First-principles data

Crystal & Symmetry & Method & Remark & Magnetic moment [μB per atom] \\
\hline
Mg3O12Si4 & Cc & DFT (r2SCAN) & - & 0.00 \\
Gd3O12Sb5 & I-43m & DFT (r2SCAN) & the magnetic order is undecided & 0.35 \\